Compound  Space group  Functional  Remark  Formation energy [eV atom⁻¹]
AlGa2Ge  P4/mmm  HSE06 hybrid DFT  -  0.1
MnPtO3  R-3  HSE06 hybrid DFT  -  -1.1
WMoSi2  P4mm  DFT (PBEsol)  -  -0.4
Li2ScGaTe4  I-4  vdW-DF3-opt1  -  -0.8
MgZn2S3  P3m1  DFT (PBEsol)  -  -1.0
CuBi2MnO6  C2/m  BEEF-vdW  not the ground state  -1.2
HfMoGaC  P-3m1  MS1  doubtful: it includes the strain energy of another functional's geometry  -0.4
VMoAs2  P-3m1  DFT (PBEsol)  -  -0.4